| Crystal | Case | Functional | Lowest q = 0 optical phonon frequency ν_opt (minus sign if imaginary) [1/cm] |
|---|---|---|---|
| B27 titanium monosilicide | -0.8% biaxial strain parallel to (100) | HSE06 hybrid DFT | 179.0 |